First-principles data

Y₃RuZn₂ in P4/mmm, no. 123 was studied in PET-OMat-S (machine-learned potential) (remark: without LO-TO splitting), where its highest-frequency Γ mode without LO–TO splitting equals 190 cm⁻¹.
Within r²SCAN+SOC, Pt₅Cd in C2/m, no. 12 is found to have an electronic density of states near the Fermi level (within about 0.2 eV) of 0.962 states/eV per atom.
Within HSE06, SnTiO₃ in P2₁/m, no. 11 ((010) plane strained biaxially by +1.2%) is found to have a calculated Eg^dir of 3.261 eV.
Within r²SCAN+rVV10, YNiSi in P4/nmm is found to have a ΔHf of -0.83 eV atom⁻¹.
Within r²SCAN, KCuH₂ in C2/m, no. 12 (+2% [001] uniaxial strain) is found to have a strain-induced change in total energy of 0.744 meV/atom and an applied uniaxial stress (σ > 0 for tension) of 0.764 GPa.
HgZn₃S₂Se₂ in Pmm2, no. 25 was studied in PBEsol (remark: doubtful), where its orientationally averaged electronic relative permittivity εr,∞ equals 8.052 and its zero-frequency electronic refractive index (directional average) equals 2.838.
Ge₃C in P6₃mc, no. 186 was studied in PBEsol, where its ρ(300 K) equals 58.4 μΩ cm.
Within r²SCAN, ordered PbGe₀.₅Si₂.₅ in P3m1, no. 156 (same cell size and shape as Sn₂GeSi₅) is found to have an electronic density of states near the Fermi level (within about 0.2 eV) of 0.128 states/eV per atom.
4H-SiC in P63mc (-0.5% biaxial strain in the (10-10) plane) was studied in PET-MAD-S 1.6 (machine-learned potential), where its average κL at room temperature equals 416.1 W m⁻¹ K⁻¹, its in-plane (⊥ c) lattice thermal conductivity at room temperature equals 444.9 W m⁻¹ K⁻¹, its lattice contribution to the c-axis thermal conductivity at room temperature equals 358.4 W m⁻¹ K⁻¹ and its orientation-averaged phonon thermal conductivity at room temperature for isotopically pure material equals 458.6 W m⁻¹ K⁻¹. Experimentally, SiC (4H, P63mc) has a thermal conductivity of 4.8 W/(cm K) (single crystal, 5e+15 carriers per cm³, in the basal plane, 298 K, n-type, steady-state temperature difference). Experimentally, unstrained SiC (4H, P63mc) has a thermal conductivity of 5 W/(cm K) and a thermal conductivity of 324 W/(m K) (single crystal, along c, 300 K, semi-insulating).
AsNO in P32 was studied in r²SCAN, where its volume equals 13.2 Å^3/atom.
BaSrAuP in F4̄3m, no. 216 was studied in r²SCAN, where its CBM effective mass equals 0.17 m0.
Bi₂Sb₂S₃Se₃ in R3m, no. 160 was studied in LDA (remark: doubtful), where its hole effective mass (harmonic mean over directions) equals 1.653 m0.
Sc₃Co₂Ga in P4/mmm, no. 123 (-2.4% [001] uniaxial strain) was studied in r²SCAN, where its volume equals 16.6 Å^3/atom.
Sc₂SbAsSe₆ in Pm, no. 6 was studied in r²SCAN, where its volume equals 26.3 Å^3/atom.
Within AM05, LaZn₂HgSi in Fmm2, no. 42 is found to have an electronic density of states near the Fermi level (within about 0.4 eV) of 0.298 states/eV per atom.
Within r²SCAN, SiGe in Imm2 (-2.4% biaxial strain in the (001) plane) is found to have a strain-induced change in total energy of 13.97 meV/atom and a direction-averaged in-plane stress σip (positive for tension) of -4.128 GPa.
Within HISS, Mn₄Pt₃Ni in P4/mmm, no. 123 is found to have an electronic density of states near the Fermi level (within about 0.2 eV) of 0.183 states/eV per atom, a spin polarisation near the Fermi level of 3.43 % and a maximum site-projected spin moment of 4.425 μ_B.
Within r²SCAN+rVV10, Cu2CdSiTe3Se in Cm (remark: doubtful: it includes the strain energy of another functional's geometry) is found to have a ΔHf of -0.26 eV atom⁻¹.
RbAs in Cmcm was studied in r²SCAN, where its electronic density of states near the Fermi level (within about 0.2 eV) equals 0.387 states/eV per atom.
Within r²SCAN+D3(BJ), PtNiTe4 in P2/m is found to have an a-axis length of 5.263 Å, a unit-cell parameter b of 3.943 Å, a unit-cell parameter c of 6.844 Å, a calculated density of 8.935 g/cc, a mean nearest-neighbor separation of 2.615 Å and a mean Pt–neighbor distance (6 nearest neighbors) of 2.682 Å.
TiPt₂Se₄Te₂ in P3̄m1, no. 164 (+2% [112̄0] uniaxial strain) was studied in v2-sregTM, where its total magnetic moment per atom equals 0.03 μB per atom.
HfAuCuZn in F-43m was studied in r²SCAN, where its ΔHf equals -0.32 eV atom⁻¹.
ordered CdSe₀.₇₅Te₀.₂₅ in Pmmm, no. 47 was studied in PET-MAD-S 1.6 (machine-learned potential), where its ΔHf equals -0.58 eV atom⁻¹.
Ba₂Zn₃Ga in Pmm2, no. 25 was studied in HSE06, where its ΔHf equals -0.24 eV atom⁻¹.